Calculated properties

germanium(IV) selenide [I-42d], keeping the GeS2 lattice by evGW0@r2SCAN → calculated bandgap 1.89 eV [experiment: unstrained GeSe2 (amorphous): optical gap 2.1 eV (298 K)]
MoZnF6 [I4/mmm] by TASK → calculated bandgap 0.00 eV
inverse Heusler AlCoMn2 [F-43m] by HSE12 (remark: doubtful) → calculated bandgap 0.00 eV
Y2MgS3 [P-3m1] by HSE03 → calculated bandgap 0.00 eV
CClN [I4mm], under 6 GPa pressure by HSE06+D3 → calculated bandgap 5.66 eV
CuAu2CoGe2 [Immm] by SOGGA → calculated bandgap 0.00 eV
AlCr2MoC2 [P63/mmc] by r2SCAN → calculated bandgap 0.00 eV
Mg4Cd2S5Se [P3m1], +3% [11-20]/[0001] shear strain by HSE06 → calculated bandgap 2.28 eV
AlZn3ScO6 [R3m], -1.5% (11-20) biaxial strain by PBEsol → calculated bandgap 2.07 eV
IrCo7Ti8 [I4/mmm], under 4 GPa pressure by HSE06 → calculated bandgap 0.00 eV
C4H5N2O3P [P21/c], under 4 GPa pressure by HSE06+D3(BJ) → calculated bandgap 3.84 eV
ordered PbS0.625Se0.375 [Cm], Cm ordered phase, 42% dissimilar pairs by WC → calculated bandgap 0.30 eV